Simulation summary

Compound; Symmetry; System; Functional; Remark; A_iso(¹¹⁵In) [MHz]; Anisotropic ¹¹⁵In hyperfine interaction constant b (A∥ = a + 2b) [MHz]
bixbyite indium oxide; Ia-3, no. 206; In-site Ti neighboring interstitial O (Ti_In–O_i), charge +2, spin 1/2, on the In site with 6 O at a mean 2.19 Å, about C1 symmetry, nucleus: In with 6 O at 2.08 to 2.29 Å, 3.21 Å from the atom with the most spin; r²SCAN on HSE06 geometries; the isotropic part lacks core polarization; -21.8; -0.47